At the ωB97X-D3(BJ) level, the gas-phase oxidative addition NbCp(CO)3 + SiH2Cl2 → Nb(SiH2Cl)CpCl(CO)3 shows a Hirshfeld charge at the Nb center of the product of 0.34 e.